First-principles data

Calculations on NbGaSi (Cmcm) (gap: HSE06) with r²SCAN+D4, with independent particles yield an absorber thickness for OD = 3 at λ = 193 nm of 32 nm, a 193 nm refractive index (RI) of the film of 1.98 and a k (film, λ = 193 nm) of 3.24.

Calculations on SnCoMn (Cmcm, orthorhombic) (gap: HSE06) with r²SCAN, with independent particles yield an absorber thickness for OD = 3 at λ = 193 nm of 47 nm, a 193 nm refractive index (RI) of the film of 1.58 and a k (film, λ = 193 nm) of 2.27.

Calculations on Al3OsTa2 (P6_3/mmc, hexagonal) (gap: HSE06) with PBEsol, with independent particles yield an absorber thickness for OD = 3 at λ = 193 nm of 54 nm, a 193 nm refractive index (RI) of the film of 2.17 and a k (film, λ = 193 nm) of 1.93.